Computed values

O-vacancy defect near the interface of an amorphous La₂O₃ film on amorphous SiO₂, 2.4 Å into the amorphous La2O3 from interface 1, at a site bonded to 3 La, Fermi level at the VBM of amorphous La2O3, against O2 molecules / DFT (r2SCAN) (remark: one site in one model; a lower structure may be missing; not checked against measurements) / formation energy of the +2 charge state: 0.21 eV
h-BN, pair made of interstitial H and Be replacing B, at the measured lattice, charge 0, Cs symmetry, local vibrational mode: the only one, mainly a stretch of N-H / DFT (r2SCAN) / H→D isotope shift of the defect's harmonic vibrational frequency: -892.0 cm-1 / harmonic H/D frequency ratio with the defect's H replaced by D: 1.370 / ν_harm(¹⁵N) − ν_harm(¹⁴N) for substitution of one N at a distance of 1.03 Å from the defect H: -6.8 cm-1
clean (100) surface of TiN, reaction SiMe3(NHSiMe3) → SiMe3* + NHSiMe3* (dissociative adsorption), 1.16 nm² cell / rev-vdW-DF2//r²SCAN+rVV10 (remark: not checked against measurements; its electronic state is in doubt) / adsorption energy before reaction (negative if bound): -0.77 eV / E(product) − E(separated reactants): -0.28 eV / energy of the product at the best site found, relative to the separated reactants: -0.68 eV
wz-BeO with a cation-site Zn concentration of 4.17%, stress-free, one quasi-random Be46Zn2O48 cell, uniform polarization reversal through the layered hexagonal structure / DFT (PBEsol) (remark: not checked against measurements) / activation barrier for ferroelectric switching: 290.5 meV per formula unit / energy of the polarization-reversed state with respect to the starting state, for a fixed dopant arrangement: 0.0 meV per formula unit
In₂O₃ in the amorphous phase, O atom (bonded to 3 In; 3.28 Å from the defect) at interstitial H (charge +1; as a hydroxyl; nearest metals In at 2.6 Å, In at 2.7 Å, In at 2.7 Å, In at 2.9 Å and In at 2.9 Å) / DFT (r2SCAN) (remark: not checked against measurements; a learned potential made the glass; without the cell's charged background, about 0.2 eV higher per unit of positive charge; with the core hole its sign may differ) / O 1s BE shift (initial state only) vs. mean O BE of the defect-free film: -0.29 eV / O 1s binding energy shift in the initial-state approximation, relative to the same atom without the defect: 0.06 eV
W_Al substitutional defect at the coincidence-site interface of Al₃Sc(111) and N-terminated WC-structured TaN(0001), substituting on the most open Al site, one solute atom per 0.87 nm², matched at 1:4 surface cells, rotated by 0°, TaN strained by -1.6% and -1.6% / DFT (r2SCAN) (remark: not checked against measurements; an idealized interface, with no sites tried inside the TaN; a lower, rearranged form isn't counted) / segregation energy relative to a substitutional site in bulk Al₃Sc (negative = favorable segregation): -0.22 eV
(111)-oriented Si with H surface termination, band of the Ge-H stretch of GeH bonded to three Si (2 modes per cell) at the reacting site before the step H* + H* → H2(g) (at two neighbouring top atoms (Ge-H and Ge-H)), 1.2 nm² cell / r²SCAN+rVV10 / avg. bond length (stretching bonds): 1.542 angstrom / interatomic force constant along the bond axis, from the Cartesian Hessian: 14.9 eV/Å²
reaction HCOOH* → COOH* + H* on Ru(101̄5) precovered with 1.2 DMBD per nm², 1.69 nm² cell, dmbd: 2,3-dimethylbutadiene / RPBE//rev-vdW-DF2 (remark: an adsorbed state may be short-lived) / activation energy from the adsorbed reactant: 0.38 eV
AlN(0001) with Al on-top site coverages θ(NH₂) = 0.75 and θ(NH₃) = 0.25, band of the wag of NH2 bonded to Al (mixed with the torsion of NH3 bonded to Al; torsion of NH2 bonded to Al; the 4th highest in wavenumber of 4 such; 2 modes per cell), 1.0 nm² cell / DFT (PBEsol) (remark: the slab has an unscreened polarization field) / intensity-weighted band center in the harmonic approximation: 565 cm-1
a-InGaO (In:Ga = 1:1), O atom (bonded to 1 In and 2 Ga at 1.85 to 2.07 Å), defect-free, quenched sample 6 / r²SCAN with semicore states (remark: such values missed their lab check; a learned potential made the glass) / ¹⁷O NMR quadrupolar coupling parameter C_Q: 4.65 MHz
m-ZrO₂(1̄11) surface, modified from bare by replacing O with 2 Cl (3.0 nm⁻²), recoil ejection of Zr from the surface, kick along the outward normal to the Zr atom, which has 4 Zr-O and 2 Zr-Cl bonds to the surface and lies 2.35 Å below the highest atom, 1.33 nm² cell at 0 K / r²SCAN molecular dynamics (remark: not checked against measurements; may be off, as the trajectory didn't conserve energy well; the free atom's calculated spin isn't the real one's; it probably has to squeeze past another atom; from the kinematics of one elastic head-on hit from behind, so not a sputtering threshold) / incident He ion energy Ei at which T_max reaches the recoil threshold: 125 eV / incident Ne ion energy Ei at which T_max reaches the recoil threshold: 34.0 eV / incident Ar ion energy Ei at which T_max reaches the recoil threshold: 23.8 eV / incident Kr ion energy Ei at which T_max reaches the recoil threshold: 20.2 eV / incident Xe ion energy Ei at which T_max reaches the recoil threshold: 20.8 eV / threshold incident electron energy Eth for knock-on ejection: 546 keV
the reaction Sc(Me-amd)3(g) + SiH2Cl2(g) → ScSi(s) + 3 CH3NC(CH3)NCH2(g) + 3/2 H2(g) + 2 HCl(g), Me-amd: N,N'-dimethylacetamidinate / r²SCAN+rVV10//rev-vdW-DF2 (remark: this method missed its lab check, putting depositions too far uphill) / ΔE_elec of reaction: 8.88 eV / reaction Gibbs energy at 200 °C with all gaseous species at partial pressures of 1 bar: 5.31 eV / reaction Gibbs energy at 300 °C with all gaseous species at partial pressures of 1 bar: 4.68 eV / reaction Gibbs energy at 400 °C with all gaseous species at partial pressures of 1 bar: 4.04 eV
the gas-phase oxidative addition Rh(C2H4)2(acac) + HI → RhH(C2H4)2(acac)I, acac: acetylacetonate / ωB97X-D3(BJ) / entropy of activation at 298 K with respect to the free reactants (singlet channel, 1 bar standard state): -153.3 J/(mol K) / zero-point energy correction to the activation enthalpy from separated reactants (singlet pathway): 6.2 kJ/mol
a-In–Ga–Zn–O with cation ratio In:Ga:Zn = 1:3:2, Zn atom (neighbours O at 1.88, 1.92 and 1.93 Å; nearest metal Zn at 2.80 Å; 2.32 Å from the defect) at an O vacancy with one H 4.2 Å away (charge 0; as H on metal; the missing O was bonded to 2 In and 1 Ga; the metals nearest to the vacant site are Ga at 1.9 Å, Zn at 1.9 Å, Zn at 2.3 Å, In at 3.1 Å and Ga at 3.8 Å) / LAK on r²SCAN geometries (remark: a learned potential made the glass; this form is never the stable one in HSE06) / s-projected atomic spin population (PAW sphere): 0.002 electrons / p spin population ρp inside the atom's PAW sphere: 0.007 electrons / nd↑ − nd↓ in the atom's PAW sphere: 0.008 electrons
α-quartz SiO2 [P3221], Zr on Si's site next to interstitial O, net spin 1 μB at charge +1 and 0 μB at charge 0 / DD-r²SCAN (remark: it has rearranged away from the named sites; such values missed their lab check) / E_rel (q = +1, from the q = 0 geometry): 2.14 eV / E_rel (q = 0, from the q = +1 geometry): 3.16 eV
a-In–Ga–Zn–O with cation ratio In:Ga:Zn = 10:1:1, O atom (neighbours Ga at 1.88 Å (which has 4 O), Zn at 1.97 Å (4 O), In at 2.22 Å (5 O), In at 2.33 Å (5 O); 2.85 Å from the defect) at interstitial H (charge -1; as H on metal; nearest metals In at 1.8 Å, Zn at 2.7 Å, In at 2.9 Å, In at 3.3 Å and Ga at 3.3 Å) / DFT (r2SCAN) (remark: such values missed their lab check; a learned potential made the glass; the structure isn't a minimum in HSE06; usually not the lowest form at this charge) / ¹⁷O NMR quadrupolar coupling parameter C_Q: -2.67 MHz / asymmetry parameter of the nuclear quadrupole interaction: 0.28
Zn-substituted polar orthorhombic ZrO₂ with Zn on 3.12% of cation sites and 1.56% of the O sites vacant to compensate it, (111) film at 0% biaxial strain, one quasi-random Zr31ZnO63 cell, uniform polarization reversal with oxygen crossing the cation planes, through Pbcm / HSE06 on r²SCAN+rVV10 geometries / calculated electronic band gap (at the transition state): 4.8 eV
hydroxylated monoclinic HfO₂(001) surface (7.6 bridging OH/nm²), Cl atom (in Cl5Si2; bonded to Si; Cl-Si 2.04 Å; one of 2 alike) of the adsorbed product of the step O-H* + Si2Cl6 → O-Si(SiCl3)Cl2* + HCl (SiCl3 = trichlorosilyl), coverage 0.95 per nm² / HSE06 ΔSCF on r²SCAN+rVV10 geometries (remark: its lab check passed, but had no case like this; the product may have lower forms) / Cl 2p3/2 BE (vs. E_vac of the adsorbate-free surface, one-point calibration to experiment): 204.59 eV
initially bare Au(100), after adsorbing 3.0 H per nm², reaction H(g) → H(surface), 1.34 nm² cell / RPBE//r²SCAN+rVV10 (remark: r2SCAN+rVV10 missed its lab check) / avg. reaction energy, zero to current coverage: -2.06 eV
non-crystalline InGaZnO₄ formed by cooling at 270 kelvin per picosecond, In atom (neighbours O at 2.09, 2.11, 2.20, 2.20 and 2.27 Å; nearest metal Ga at 2.97 Å; 6.0 Å from the defect) at an O vacancy holding one H (charge 0; as H on metal; the missing O was bonded to 2 In, 1 Ga and 1 Zn; nearest metals In at 2.1 Å, Zn at 2.2 Å, In at 2.3 Å, Ga at 3.2 Å and Ga at 3.4 Å) / DFT (r2SCAN) (remark: not checked against measurements; a learned potential made the glass; it may ionize in a larger cell; this method's Ga and In couplings were 30 to 70% too small in two measured radicals; the isotropic part lacks core polarization; this form is never the stable one in HSE06) / ¹¹⁵In Fermi contact hyperfine coupling: 189 MHz / smallest-magnitude principal value of the ¹¹⁵In hyperfine tensor: 188 MHz / principal ¹¹⁵In hyperfine coupling constant of intermediate magnitude: 188 MHz / largest-magnitude principal value of the ¹¹⁵In hyperfine tensor: 191 MHz
α-In₂Se₃-type Al₂Se₂Te monolayer ordered Se-Al-Se-Al-Te upward, relaxed from a polar start, fourfold metal below and sixfold above / r²SCAN+rVV10 / cell parameter a: 3.876 angstrom
GaN with 8.33% cation-site In doping in the layered-hexagonal (h-BN-type) phase, layers held planar, clamped to the wurtzite phase's (0001) plane at -3% biaxial strain, one quasi-random Ga44In4N48 cell / r²SCAN+rVV10 (remark: not checked against measurements) / a lattice parameter: 3.111 angstrom / c lattice parameter: 5.906 angstrom
the aqueous cleavage of the Zr-N bond of Zr(OH)3-NH2 (a cluster model of the oxidised surface of a nitride of Zr) by F⁻, 3 further explicit waters, etchant at 1 mol/L, a path on which the metal first binds the new group / ωB97M-V/SMD//B3LYP-D4 (remark: this method missed its lab check; the metal has fewer neighbors than in many solids, so may react far more easily than its film; the metal may hold too few waters; ωB97M-V's barriers on metals are below measured ones) / gas-phase electronic term ΔE‡_gas of the Gibbs energy of activation at 25 °C: -12.5 kJ/mol / contribution of implicit solvation to the free energy of activation at 25 °C: 44.6 kJ/mol / ΔZPE term of the free-energy barrier ΔG‡ at 25 °C: 2.7 kJ/mol / thermal contribution to the activation enthalpy (excluding zero-point energy) at 25 °C: -3.4 kJ/mol / entropy correction (-TΔS) to the Gibbs activation energy at 25 °C: 7.0 kJ/mol
monoclinic Ga₂O₃, P replacing O, on the O site with 3 Ga neighbours at a mean 1.91 Å, net spin 1 μB at charge 0 and 0 μB at charge -1 / DFT (r2SCAN) (remark: one charge is never the lowest (negative U); the host also self-traps holes; such values missed their lab check) / full width at half maximum of the emission band at 0 K for hole capture at charge -1: 0.46 eV
Al-terminated Ni₂Al₃(101̄1) with an adlayer of NH₂, 1.21 nm² cell / RPBE//rev-vdW-DF2 (remark: not checked against measurements; the surface itself rearranges; at best metastable in rev-vdW-DF2) / integral formation energy per adsorbate at 14.9 nm⁻², NH₃(g)/H₂(g) references: 0.26 eV
cubic WN [Pm3̄m, #221], Hf replacing W, rich limits set by the pure elements or spontaneous vacancies, ignoring other compounds / RPBE on r²SCAN geometries (remark: not checked against measurements) / Hf impurity formation energy in the W-rich limit, referenced to bulk Hf: -0.93 eV / Hf impurity formation energy in the N-rich limit, referenced to bulk Hf: -1.41 eV
fluorinated wurtzite ZnO(101̄0) (F coverage 11.9 nm⁻²), surface O atom (bonded to H and 2 Zn; 1.8 Å below the adsorbate-free surface's top heavy atom) beside reacted HCl (split into Cl (on Zn) and H (on O)), coverage 0.75 per nm² / HSE06 ΔSCF on r²SCAN+rVV10 geometries (remark: its lab check passed, but had no case like this; the surface is metastable, as it has a lower form; other products may be lower) / O 1s BE (vs. E_vac of the adsorbate-free surface, one-point calibration to experiment): 539.24 eV / O 1s binding energy shift relative to the substrate peak: 1.99 eV
reaction TaCp2* + H* → Ta(Cp)* + CpH* on Si-terminated TaSi2(10-12) / rev-vdW-DF2 (remark: this method missed its lab check; the saddle is only one stage's, and another may be higher; the barrier may be far too high, as the path may not begin at the reactant's lowest pose; DFT didn't follow the whole path) / activation energy relative to the separately adsorbed reactants: 1.05 eV
GaAs, Os replacing Ga, net spin 0 μB at charge +1 and 1 μB at charge 0 / HSE06 + one-dimensional multiphonon theory (remark: other routes probably dominate; such values missed their lab check badly, and real capture can be far faster) / direct multiphonon hole capture cross-section at 300 K, charge state 0: 4.1e-22 cm² / direct multiphonon hole capture cross-section at 450 K, charge state 0: 3.3e-20 cm² / hole trapping coefficient at 300 K via direct multiphonon emission, trap charge state 0 prior to capture: 6.3e-15 cm³/s / activation energy of the hole capture cross section near 300 K for charge state 0: 0.29 eV
amorphous In-Ga oxide (In:Ga = 1:5), Ga atom (bonded to 4 O; 2.98 Å from the defect) at interstitial H (charge -1; as a hydroxyl; nearest metals Ga at 2.4 Å, Ga at 2.5 Å, In at 2.6 Å, Ga at 3.0 Å and Ga at 3.1 Å) / DFT (r2SCAN) (remark: such values missed their lab check; a learned potential made the glass; metals trap two of the electrons, and in HSE06 such forms are almost never as stable as charge +1) / ⁷¹Ga QCC (C_Q): -12.5 MHz / asymmetry parameter of the nuclear quadrupole interaction: 0.76
AlN in the flat-layer P6_3/mmc-type hexagonal structure (planarity imposed), with Ca on 25% and Sn on 25% of cation sites, stress-free, one quasi-random Al24Ca12Sn12N48 cell / HSE06 on r²SCAN+rVV10 geometries (remark: not checked against measurements) / VBO vs. wurtzite phase, anion-site alignment: 0.29 eV / conduction-band offset relative to the wurtzite phase, aligned at the anions: 0.31 eV
In-doped Zn₂SnO₄ (P₄₁₂₂) with 3.12% of the Zn sites substituted (7.7×10²⁰ cm⁻³), periodic array of neutral dopants, site beside 6 O, at the undoped r2SCAN lattice, site symmetry 2 / DFT (r2SCAN) (remark: the same calculation in HSE06 missed its lab check; another form is close in energy, and other methods may prefer it) / change in optical m* on switching on spin-orbit coupling for the pristine host in the rigid-band approximation (RBA) at the same n-type carrier density: 0.0 %